Crystal; Space group; Method; Theoretical band gap Eg [eV]
CdAg₂F₄; Cmmm, No. 65; HSE06; 2.36
Sc4IrPt2; R-3m; r2SCAN; 0.00